DFT results

| crystal | symmetry | functional | formation enthalpy [eV/atom] |
|---|---|---|---|
| CdZrN2 | P3m1 | PET-MAD-S 1.6 (machine-learned potential) | -0.95 |
| Ag3Mg | Pmmn | PET-MAD-S 1.6 (machine-learned potential) | -0.13 |